First-principles data

[DFT-r2SCAN] Si [Fd3̄m, no. 227], lead impurity on a silicon site at a pure-edge Lomer dislocation, Burgers vector 1/2⟨110⟩, line along ⟨110⟩, glide plane (001), core structure: 5/7 ring, one defect per 15.4 Å of line (remark: this method missed its lab check; the crystal between the cell's cores is strongly sheared): binding energy to the dislocation in charge state 0 (positive = attractive) = 1.25 eV